DFT results

- uncharged 180° domain wall in an NbOI2-type monolayer of NbOI2, at +4% strain along the metal-oxygen chain axis with the other axis held, started within a pair of chains, two walls per 4 cells: r2SCAN+rVV10 (remark: not checked against measurements; the wall may be at a saddle, and functionals differ widely) DW energy E_DW (negative if the striped state is preferred) 2.42 meV/Å, wall width (from the steepest gradient between rows) 3.1 Å, maximum polar displacement within a domain as a fraction of the single-domain value 1